## Ca3 In3 Pt2 in P31m, #157, platinum-site palladium (PdPt), 1 out of 6
mBEEF results
remark: doubtful: it includes the strain energy of another functional's geometry
substitution energy: 0.28 eV

## ZrMoWO8 in Cc
PBEsol results
cell volume per atom: 12.8 Å3/atom